Simulation summary

Compound	Case	Functional	Remark	Quadrupole coupling C_Q of ¹⁷O [MHz]	Field-gradient asymmetry η
amorphous InGaZnO4 quenched at 3 K/ps	O atom (bonded to 1 Ga and 3 Zn; 2.88 Å from the defect) at an O vacancy holding one H (charge +1; as H on metal; the missing O was bonded to 1 Ga and 2 Zn; nearest metals Ga at 1.5 Å, Zn at 2.0 Å, Zn at 2.6 Å, Ga at 2.9 Å and Ga at 2.9 Å)	DFT-r2SCAN	such values missed their lab check; a learned potential made the glass; includes a lasting rearrangement of the glass	2.65	0.07